Calculated properties

Q: What does LDA+U give for TmCsTe2 in R-3m?
A: The net magnetic moment μ is 0.34 μB/atom.

Task: estimate the DFT-r2SCAN result for FeCoNi2 in I4/mmm (biaxially strained by +1.2% in the (001) plane).
Answer: net magnetic moment μ 1.49 μB/atom

Q: What does DFT-PBEsol give for Co4Al3Ge in Pmmm (-2% uniaxial strain along [001])?
A: The net magnetic moment μ is 0.00 μB/atom.

Q: What does DFT-HSE06 give for MnRu4Pb3 in I4/mmm (biaxially strained by +0.8% in the (001) plane)?
A: The net magnetic moment μ is 0.00 μB/atom.

Q: What does DFT-PBEsol give for CaMnO2 in P4/mmm (spins 90° spiral)?
A: The net magnetic moment μ is 0.00 μB/atom.

Q: What does DFT (LDA) give for LaMnPdSb2 in P4/nmm?
A: The net magnetic moment μ is 0.64 μB/atom.

Q: What does DFT-HSE06 give for TiTe3 in P4/mmm ((110)-plane biaxial strain: +2%, cell clamped out of plane)?
A: The net magnetic moment μ is 0.44 μB/atom.

Task: estimate the BLYP result for HNiOCl in Cm (parallel spins).
Answer: net magnetic moment μ 0.50 μB/atom

Q: What does DFT (LDA) give for KReBr6 in R-3 (-3% biaxial strain in the (0001) plane, other dimensions held)?
A: The net magnetic moment μ is 0.25 μB/atom.

Q: What does vdW-DF2 give for PbMn2Cl6 in P-31m (+2% strain applied along the [0001] axis)?
A: The net magnetic moment μ is 1.11 μB/atom.

Q: What does DFT-PBEsol give for Li2MnCl4 in I-42m?
A: The net magnetic moment μ is 0.71 μB/atom.

Q: What does DFT-r2SCAN give for Fe5CoNi in R3m?
A: The net magnetic moment μ is 2.21 μB/atom.